According to RPBE//rev-vdW-DF2, N2H4* → 2 NH2* over rhodium(111) bearing 1.9 (EtCp) per nm² (A = 1.57 nm²) has a forward activation barrier from the adsorbed reactant of 0.88 eV and a reverse activation energy relative to the separately adsorbed products of 1.55 eV.

According to r²SCAN+rVV10//rev-vdW-DF2, the reaction Ru(Me-amd)2(CO)2* → Ru(CH3NC(CH3)NCH2)(Me-amd)(CO)2* + H* on Ru(0001) precovered with 5.7 NH per nm² (1.59 nm² cell, Me-amd: N,N'-dimethylacetamidinate) (remark: the same calculation in rev-vdW-DF2 missed its lab check on clean surfaces' barriers) has a forward activation barrier from the adsorbed reactant of 0.45 eV and a TS energy vs. gas-phase reactant of -3.66 eV.

At the RPBE//rev-vdW-DF2 level, the reaction Ni(tmeda)Cl2* → Ni(CH3N(CH3)CH2CHN(CH3)CH3)Cl2* + H* on Al-terminated NiAl(100) (tmeda: tetramethylethylenediamine) (remark: may be bound too weakly, as this method favours another spin; the barrier may be far too high, as the path may not begin at the reactant's lowest pose; it probably has a faster way to split) shows a forward activation barrier from the adsorbed reactant of 1.21 eV and a TS energy vs. gas-phase reactant of -2.09 eV.

At the optB88-vdW//rev-vdW-DF2 level, the surface reaction SiH3CH3* → SiH2CH3* + H* on silicon-terminated CoSi2(111) precovered with 3.6 CO/nm² (A = 1.12 nm²) (remark: the same calculation in rev-vdW-DF2 missed its lab check on clean surfaces' barriers) shows a forward activation barrier from the adsorbed reactant of 0.69 eV, a reverse activation energy relative to the separately adsorbed products of 1.02 eV and a transition-state energy relative to that on the clean surface, both referenced to the gas phase of 0.08 eV.

At the rev-vdW-DF2 level, the reaction IrH(PF3)4* → IrH(PF3)3* + PF3* on Ir(111) precovered with 5.0 O per nm² (1.61 nm² cell) (remark: this method missed its lab check on clean surfaces' barriers; the saddle is mainly another motion than the bond's breaking) shows a forward activation barrier from the adsorbed reactant of 0.88 eV.

At the r²SCAN+rVV10//rev-vdW-DF2 level, the reaction Al(iPr-amd)Cl* → Al(iPr-amd)* + Cl* on Al/Cu-terminated θ-CuAl2(101) (iPr-amd: N,N'-diisopropylacetamidinate) (remark: the same calculation in rev-vdW-DF2 missed its lab check; the top lies below the separated reactants or products) shows a forward activation barrier from the adsorbed reactant of 0.31 eV.

According to optB88-vdW//rev-vdW-DF2, the dissociation SiH2I2* → SiH2I* + I* on the mixed Ru/Si-terminated RuSi(110) surface (CsCl structure) precovered with 6.2 CO per nm² (A = 0.97 nm²) (remark: the same calculation in rev-vdW-DF2 missed its lab check on clean surfaces' barriers; it may split as it lands; the saddle has no imaginary mode on a rigid slab) has a forward activation barrier from the adsorbed reactant of 1.22 eV.

According to optB88-vdW//rev-vdW-DF2, the reaction Ru(chd)(CO)3* → Ru(chd)(CO)2* + CO* on Al-terminated RuAl(100) precovered with 14.9 Al per nm² (1.61 nm² cell, chd: 1,3-cyclohexadiene) (remark: the same calculation in rev-vdW-DF2 missed its lab check on clean surfaces' barriers; the surface itself rearranges; the saddle has no imaginary mode on a rigid slab; the layer is metastable) has a forward activation barrier from the adsorbed reactant of 0.14 eV.

According to optB88-vdW//rev-vdW-DF2, N(CH3)2* → CH3NCH2* + H* on the Ni/Si-terminated NiSi(010) surface (lattice parameters b < a < c) (remark: the same calculation in rev-vdW-DF2 missed its lab check; the barrier may be too low, as DFT didn't follow the whole path) has a forward activation barrier from the adsorbed reactant of 0.71 eV.

At the RPBE//rev-vdW-DF2 level, the reaction Al(CH3)F2* → Al(CH3)F* + F* on Al-terminated Ni2Al3(10-11) shows a forward activation barrier from the adsorbed reactant of 0.45 eV and a TS energy vs. gas-phase reactant of -1.31 eV.

According to optB88-vdW//rev-vdW-DF2, the reaction Hf(N(CH3)2)2(NH3)(Cp)* → Hf(N(CH3)2)2(Cp)* + NH3* on Hf/N-terminated HfN(100) (remark: the same calculation in rev-vdW-DF2 missed its lab check) has a forward activation barrier from the adsorbed reactant of 0.25 eV.

At the rev-vdW-DF2 level, the decomposition of adsorbed Mo(NH2)(PF3)2 to adsorbed Mo(PF3)2 and NH2 over the Mo/N-terminated (001) surface of β-Mo2N (remark: this method missed its lab check) shows a forward activation barrier from the adsorbed reactant of 0.83 eV.

At the rev-vdW-DF2 level, the surface reaction CH3OH_ads → CH2OH_ads + H_ads on Mo(321) with 9.0 × 10¹⁴ cm⁻² of preadsorbed CO (A = 1.11 nm²) (remark: this method missed its lab check on clean surfaces' barriers; the layer has a lower arrangement that the search missed; the search may have missed a lower arrangement of the layer) shows a forward activation barrier from the adsorbed reactant of 1.19 eV and a transition-state energy relative to that on the clean surface, both referenced to the gas phase of 0.37 eV.

According to RPBE//rev-vdW-DF2, the reaction SiI3N(CH3)2* → SiI2N(CH3)2* + I* on Mo/Si-terminated tetragonal MoSi2(110) (remark: only an estimate, as no saddle converged; further bonds break past the saddle) has a forward activation barrier from the adsorbed reactant of 0.15 eV and a TS energy vs. gas-phase reactant of -0.91 eV.

According to rev-vdW-DF2, ZrF2* dissociation to ZrF* + F* on the (110) face of Al-terminated D0₂₃ (ZrAl3-type) ZrAl3 (remark: this method missed its lab check; the saddle has no imaginary mode on a rigid slab) has a forward activation barrier from the adsorbed reactant of 0.91 eV.